First-principles data

We ran PBEsol on HSE06 geometries on the V_B–V_N center in hexagonal BN (spin-1/2 center in the -1 charge state, approximate point group C2v, lattice fixed to experiment) and found that its total net spin on boron atoms is 0.04 electrons and its total net spin on nitrogen atoms is 0.96 electrons.
We ran DFT (LDA) on Al-doped tetragonal (P42/nmc) HfO2 with Al on 12.5% of cation sites and compensating vacancies on 3.12% of O sites (+2% biaxial strain relative to the polar phase's (111) plane, lowest-energy orientation for this phase, one Hf28Al4O62 SQS cell) (remark: not checked against measurements; the tetragonal cell is distorted, and is tetragonal only on average) and found that its mean electronic dielectric constant is 4.83.
We ran B2GP-PLYP-D3(BJ)//ωB97X-D3(BJ) on the reaction ZnF(OH)(g) + e⁻ → ZnF⁺(g) + OH(g) + 2e⁻ (remark: not checked against measurements) and found that its thermodynamic threshold (T = 0 K) is 13.53 eV.
When gaseous SnCl3(OPh)⁻ (doublet, anion of: trichloro(phenoxo)tin) is calculated with ωB97X-D3(BJ), the largest Cl–Sn–O bond angle is 101 deg.
We ran PBEsol ΔSCF on r2SCAN+rVV10 geometries on a Ti atom (bonded to 4 F, and to Ru of the surface) of intact adsorbed TiF4 on clean RuAl(110) surface (surface coverage 1.00 nm⁻²) (remark: its lab check passed, but had no case like this; its calibration, in a metal, may not carry over; less sure for a transition metal in a compound) and found that its Ti 2p3/2 binding energy (referenced to the Fermi level, calibrated to one measured line) is 455.50 eV.
When gas-phase NO⁺ formation via e⁻ + Co(CO)2(NO)(N2) → Co(CO)2(N2) + NO⁺ + 2e⁻ is calculated with B2GP-PLYP-D3(BJ)//ωB97X-D3(BJ) (remark: not checked against measurements; spin-contaminated), the thermodynamic threshold (T = 0 K) is 11.22 eV.
We ran harmonic transition-state theory on rev-vdW-DF2 on the reaction CHOH* → CH* + OH* on Si-terminated TaSi2(10-12) (remark: this method missed its lab check on barriers; the surface itself rearranges) and found that its lg(k_fwd/s⁻¹) at 200 °C is 8.8, its lg(k_fwd/s⁻¹) at 300 °C is 9.6 and its lg(k_fwd/s⁻¹) at 400 °C is 10.1.
We ran HSE06 on r2SCAN+rVV10 geometries on Ba:ZrO2 in the antipolar Pbca phase, 3.12 cation% Ba, with compensating V_O on 1.56% of O sites (-1% biaxial strain relative to the polar phase's (001) plane, lowest-energy orientation for this phase, one Zr31BaO63 SQS cell) (remark: not checked against measurements) and found that its theoretical energy gap (counting any defect levels) is 5.35 eV.
When the gas-phase reaction Zr(nBu)(NMe2)3 → Zr(NMe2)3 + nBu is calculated with r2SCAN-D4//PBE0-D3(BJ) (remark: not checked against measurements), the bond dissociation enthalpy (BDE) at 298 K is 264.1 kJ mol⁻¹.
When an isolated Al adatom on Mo(100) is calculated with RPBE (remark: the same calculation in r2SCAN+rVV10 missed its lab check on metal adatoms), the energy change on adsorbing an isolated atom on the surface (negative if bound) is -4.273 eV.
We ran LC-ωPBE-D3(BJ)/SMD//B3LYP-D4 on the oxidation reaction of GeH2(SiH3)-SiH3 (cluster representation of SiGe) at its Ge–Si bond with the aqueous H2O2/F⁻ system (3 more explicit waters, c(etchant) = 1 mol/L, etchant preassembled, oxidation in multiple steps) (remark: this method missed its lab check) and found that its ΔGRC relative to isolated reactants (T = 25 °C) is 24.0 kJ mol⁻¹, its free energy of the Si–F bond-forming transition state TS1 relative to the isolated reactants at 25 °C is 49.6 kJ mol⁻¹, its free energy of INT1 (bond still intact) relative to isolated reactants at 25 °C is 50.5 kJ mol⁻¹, its G(TS2) − G(separated reactants) for the Ge–Si bond-breaking step at 25 °C is 76.0 kJ mol⁻¹, its ΔG of IM2 relative to isolated reactants at 25 °C (bond broken, vacated site empty) is 72.6 kJ mol⁻¹ and its Gibbs energy of the third intermediate relative to the separated reactants (with the bond broken and nothing in its place, 25 °C) is 69.2 kJ/mol.
We ran r2SCAN-D4//ωB97X-D3(BJ) on the dissociation of gaseous Mo(PF3)2 into Mo(PF3) and PF3 (remark: not checked against measurements; a ground state's spin is unsure) and found that its energy required to break the bond at T = 0 K is 1.64 eV.
We ran r2SCAN ΔSCF on an O atom (neighbours Zn at 1.84 Å (which has 3 O), Zn at 1.92 Å (4 O), Zn at 2.01 Å (4 O), Zn at 2.12 Å (5 O); 2.83 Å from the defect) at an O vacancy (charge +2; the missing O was bonded to 2 In and 1 Zn; nearest metals In at 2.3 Å, Zn at 2.3 Å, In at 2.7 Å, Zn at 2.8 Å and Zn at 2.9 Å) in amorphous In-Zn oxide (In:Zn = 1:3) (remark: not checked against measurements; a learned potential made the glass; without the cell's charged background, about 0.2 eV higher per unit of positive charge) and found that its XPS chemical shift ΔEb of the O 1s level relative to its mean in the defect-free film is 0.26 eV.
When the gas-phase ion-pair formation e⁻ + BBr2I → BBrI⁺ + Br⁻ + e⁻ is calculated with PBE0-D3(BJ)//ωB97X-D3(BJ) (remark: not checked against measurements), the thermodynamic threshold (T = 0 K) is 7.93 eV.
We ran r2SCAN+rVV10 on a short-circuited metal-ferroelectric-metal stack of orthorhombic Pca2_1 Hf0.5Zr0.5O2(001) with NiO2-terminated LaNiO3(001) on both sides (8 cation planes thick, ordered alloy, cubic perovskite LaNiO3 strained to fit the film, abrupt single-domain model, polarization counted from cubic fluorite) (remark: not checked against measurements; the electrode is strained by up to 6.2%; an electrode reconstructed; a band edge is near the Fermi level in r2SCAN+rVV10, so carriers may spill into the film) and found that its normalized out-of-plane polarization P/P_bulk in the middle of the film is 95 %.
When the bimolecular gas-phase addition step SiH4 + MoO2Br2 → Mo(SiH3O)(OH)Br2 is calculated with transition-state theory with Eckart tunneling on PW6B95-D3(BJ)//ωB97X-D3(BJ) (remark: not checked against measurements; needs a change of spin, so may be far slower; may be far slower at low pressure; a path in another spin may be far faster), the log10 of the HPL rate coefficient (cm³ molecule⁻¹ s⁻¹) on the singlet PES at 100 °C is -35.9, the log10 of the HPL rate coefficient (cm³ molecule⁻¹ s⁻¹) on the singlet PES at 200 °C is -31.3, the log10 of the HPL rate coefficient (cm³ molecule⁻¹ s⁻¹) on the singlet PES at 300 °C is -28.3 and the log10 of the HPL rate coefficient (cm³ molecule⁻¹ s⁻¹) on the singlet PES at 400 °C is -26.0.